Calculated properties

compound & symmetry & system & method & remark & formation energy [eV] \\
\hline
trigonal InGaPAs & P3m1 & neutral In-on-As antisite defect (In$_{\mathrm{As}}$) (next to 1 Ga and 3 In), 32-atom supercell, referenced to the pure elements & DFT (PBEsol) & doubtful: it includes the strain energy of another functional's geometry & 1.7 \\
orthorhombic SnSi$_2$C$_3$ & Imm2 & neutral C-on-Si antisite defect (C$_{\mathrm{Si}}$), 30-atom supercell, referenced to the pure elements & DFT (PBE) & - & 3.9 \\
monoclinic In$_4$Ga$_3$P$_6$As & Cm & neutral P vacancy (V$_{\mathrm{P}}$) (site 2 of 6), 28-atom supercell, referenced to the pure elements & DFT (PBEsol) & - & 2.8 \\
orthorhombic ScGaAlN$_3$ & Imm2 & neutral N vacancy (V$_{\mathrm{N}}$) (site 2 of 3), 30-atom supercell, referenced to the pure elements & PET-OMat-S (machine-learned potential) & - & 3.1 \\
hexagonal TiTaAlC & P6$_3$mc & neutral Ta-on-Ti antisite defect (Ta$_{\mathrm{Ti}}$), 32-atom supercell, referenced to the pure elements & DFT (PBEsol) & doubtful: it includes the strain energy of another functional's geometry & 0.4 \\
hexagonal Hg$_2$STe & P6$_3$mc & neutral interstitial S (S$_{\mathrm{i}}$), 32-atom supercell, referenced to the pure elements & PET-OMat-S (machine-learned potential) & - & 1.7 \\
rhombohedral CdZnSn$_2$O$_6$ & R3 & neutral Zn-on-Cd antisite defect (Zn$_{\mathrm{Cd}}$), 40-atom supercell, referenced to the pure elements & DFT (PBEsol) & - & -0.3 \\
TiOsP & P31m & neutral Os vacancy, 27-atom cell, from the pure elements & DFT (PBE) & doubtful: it includes the strain energy of another functional's geometry & 0.4 \\
ullmannite nickel antimony sulfide & - & neutral S vacancy (V$_{\mathrm{S}}$), 24-atom supercell, referenced to the pure elements & DFT (PBEsol) & - & 2.1 \\
InGaAlN3 & Cm & neutral N vacancy (next to 1 Al, 1 Ga and 2 In), 36-atom cell, from the pure elements & DFT (PBE) & - & 2.3 \\
LiIO3 & P3 & neutral I vacancy, 30-atom cell, from the pure elements & DFT-LDA & doubtful: it includes the strain energy of another functional's geometry & 7.0 \\
trigonal SnHfNb$_2$S$_8$ & P3m1 & neutral interstitial Nb (Nb$_{\mathrm{i}}$), 48-atom supercell, referenced to the pure elements & DFT-LDA & doubtful: it includes the strain energy of another functional's geometry & -1.7 \\
monoclinic Pt$_2$Te$_3$ & C2/m & neutral Te-on-Pt antisite defect (Te$_{\mathrm{Pt}}$) (next to 3 Pt and 3 Te), 30-atom supercell, Pt-rich conditions & SevenNet-l3i5 (machine-learned potential) & doubtful: it includes the strain energy of another functional's geometry & 1.7 \\
rhombohedral AuCrO$_2$ & R$\bar{3}$m & neutral Cr vacancy (V$_{\mathrm{Cr}}$), 28-atom supercell, referenced to the pure elements & DFT (PBE) & - & 3.4 \\
monoclinic Hg$_2$Zn$_3$S$_4$Se & Cm & neutral Zn-on-Hg antisite defect (Zn$_{\mathrm{Hg}}$) (next to 4 S), 30-atom supercell, referenced to the pure elements & DFT (PBEsol) & - & -1.4 \\
tetragonal LiTiO$_2$ & I4$_1$/amd & neutral C interstitial (C$_{\mathrm{i}}$), 32-atom supercell, referenced to the pure elements & PET-OMat-S (machine-learned potential) & - & 5.2 \\